Simulation summary

Sr3Mg4Ga4 (Immm) | r2SCAN | resistivity times mean free path along worst axis 52.0 ×10⁻¹⁶ Ω m²
Sr₆Pd₂N (P2₁/c, no. 14) | r2SCAN | resistivity times mean free path along worst axis 54.6 ×10⁻¹⁶ Ω m² | spin polarisation of current 4 %
MAX-phase Zr₂InN | r2SCAN | resistivity times mean free path along worst axis 18.9 ×10⁻¹⁶ Ω m²
La₄YMg (P4/mmm, no. 123) | r2SCAN | resistivity times mean free path along worst axis 33.2 ×10⁻¹⁶ Ω m² | spin polarisation of current 22 %